## trigonal CaNi(CN)2 [P3m1, no. 156]
r2SCAN+rVV10 results
net spin moment: 0.00 μB/atom

## tetragonal CeIr2Ge2 [P4/nmm, no. 129]
PBE results
net spin moment: 0.00 μB/atom

## cubic LiTl2LuF6 [Fm-3m, no. 225]
HSE06 results
net spin moment: 0.00 μB/atom

## tetragonal MnGa2 [P4/mmm, no. 123]
r2SCAN results
net spin moment: 0.00 μB/atom

## trigonal Ca8NiC [P-3m1, no. 164]
r2SCAN results
net spin moment: 0.00 μB/atom

## hexagonal NiMn2Se3 [P63/mcm, no. 193]
r2SCAN results
net spin moment: 0.00 μB/atom

## trigonal CsRbTeO3 [P-3m1, no. 164]
r2SCAN+rVV10 results
net spin moment: 0.00 μB/atom

## LiLuP2Se6 [P-31c]
r2SCAN+rVV10 results
net spin moment: 0.00 μB/atom

## triclinic NiAuF6 [P-1, no. 2]
r2SCAN+U results
net spin moment: 0.12 μB/atom

## tetragonal LiSrTaO4 [P4/nmm, no. 129]
r2SCAN results
net spin moment: 0.00 μB/atom

## tetragonal SnH4 (stannane) [I41/a, no. 88]
rev-vdW-DF2 results
net spin moment: 0.00 μB/atom

## triclinic ErCo2B2 [P-1, no. 2]
PBE results
remark: 4f moments left out
net spin moment: 0.00 μB/atom

## orthorhombic TlReOCl5 [Ama2, no. 40]
r2SCAN+rVV10 results
net spin moment: 0.00 μB/atom

## monoclinic CsAg2ICl2 [P21/m, no. 11]
r2SCAN+rVV10 results
net spin moment: 0.00 μB/atom

## monoclinic YAgSn2Se4 [C2/m, no. 12]
HSEsol results
net spin moment: 0.00 μB/atom

## tetragonal LiCoAlF6 [P42nm, no. 102]
r2SCAN+U results
remark: the magnetic order is undecided
net spin moment: 0.33 μB/atom

## MnAl2O4 [I-4]
r2SCAN results
net spin moment: 0.00 μB/atom

## cubic OsTeS [P213, no. 198]
PBE results
net spin moment: 0.00 μB/atom

## tetragonal LaFeO4 [I41/amd, no. 141]
PBE results
net spin moment: 0.00 μB/atom

## MnNiSb [P63mc]
r2SCAN results
net spin moment: 1.37 μB/atom
measured: MnNiSb (C1b, F-43m): saturation moment per atom 1.3 μB

## monoclinic Ba2PbTeO6 [C2/m, no. 12]
HSE06 results
net spin moment: 0.00 μB/atom

## cinnabar-type HgSe [P3121]
r2SCAN results
net spin moment: 0.00 μB/atom

## orthorhombic Mo2NiB2 (molybdenum nickel boride) [Immm, no. 71]
PBE results
net spin moment: 0.00 μB/atom

## B2 VMn
PBE results
net spin moment: 0.00 μB/atom

## G-phase Zr6Co7Al16
r2SCAN results
remark: the magnetic order is undecided
net spin moment: 0.25 μB/atom

## monoclinic NbTeI3 [P2/c, no. 13]
r2SCAN+D4 results
net spin moment: 0.00 μB/atom

## orthorhombic Li2PtO2 [Immm, no. 71]
HSE06 results
net spin moment: 0.00 μB/atom

## Cs2Ca(O2)2 [I41/amd]
r2SCAN results
net spin moment: 0.00 μB/atom

## cubic Th6MgZnC2 [Fm-3m, no. 225]
r2SCAN results
net spin moment: 0.00 μB/atom

## triclinic Ba2CrCl6 [P-1, no. 2]
r2SCAN+rVV10 results
net spin moment: 0.00 μB/atom

## orthorhombic K3CrSe4 [Fmm2, no. 42]
r2SCAN results
net spin moment: 0.12 μB/atom

## orthorhombic ScAlC [Cmcm, no. 63]
r2SCAN results
net spin moment: 0.00 μB/atom